r²SCAN run on tetragonal rubidium strontium tin telluride Rb2SrSnTe4 [I-42m] finished: high-frequency dielectric constant ε∞ (r2SCAN) = 5.81
r²SCAN run on triclinic potassium acid carbonate [P-1] finished: high-frequency dielectric constant ε∞ (r2SCAN) = 2.24
r²SCAN run on orthorhombic strontium protactinium oxide SrPa2O6 [Immm] finished: high-frequency dielectric constant ε∞ (r2SCAN) = 5.22
r²SCAN run on orthorhombic cesium gallium hydride Cs2GaH3 [Cmcm] finished: high-frequency dielectric constant ε∞ (r2SCAN) = 4.33